According to GAM, ScAl4N5 (space group Immm) has a m_h* (harmonic average over directions) of 0.474 m₀.
According to LDA, a sheet of As2Se3 (space group P-3m1) (1 layer) has a m_h* (harmonic average over directions) of 0.446 m₀.
According to r2SCAN, NaLiZnO2 (space group C2/m) (remark: doubtful) has a m_h* (harmonic average over directions) of 1.048 m₀.
At the HSE06 level, Ba3Sr3Bi2SbCl3 (space group Cm) shows a m_h* (harmonic average over directions) of 0.549 m₀, a Hill shear modulus of 6.65 GPa, an E_VRH of 17.53 GPa, an enthalpy of mixing ΔH_mix from the R3m end members BaSrSbCl and BaSrBiCl of -0.877 meV per atom, a Hill-averaged Poisson ratio of 0.319 and a polycrystalline longitudinal sound velocity of 2.305 km s⁻¹.
At the HSE06 level, KCuSi2 (space group P4/mmm) shows a m_h* (harmonic average over directions) of 0.613 m₀.
At the MGGAC level, KBaSb (space group F-43m) (remark: doubtful) shows a m_h* (harmonic average over directions) of 1.339 m₀.
At the PBEsol level, Cs8K2Cu2O4TeS (space group I4/mmm) (remark: doubtful) shows a m_h* (harmonic average over directions) of 1.976 m₀.
At the MS-PBEl level, a sheet of ZrPtSSe3 (space group Cm) (2 layers) (remark: doubtful) shows a m_h* (harmonic average over directions) of 0.500 m₀.